Compound  Symmetry  System  Method  Result  expt.
HfTi₂(0001)  P6/mmm  -  DFT-r2SCAN  surface energy σ 2.17 J m⁻²  -
Pt₂IrO₆  P-31m  -  r²SCAN+rVV10  max. atomic moment 0.41 μB; magnetic polarization J 0.00 T; lowest energy among non-FM spin configurations, referenced to FM -6 meV per magnetic atom  -
MgIn₂SnP₄  I-42m  -  r²SCAN+rVV10  volume 25.1 A^3/atom  -
MnO2  I4/m  double counting: following, kelvin: 600  r²SCAN+DMFT at 600 K, paramagnetic  band gap of the paramagnetic state from DMFT 2.1 eV; maximum persistent local magnetic moment along one axis in the paramagnetic state (DMFT) 2.89 μB; maximum root-mean-square z component of the instantaneous local moment in DMFT 3.09 μB  MnO2 (α, I4/m): band gap 1.3 eV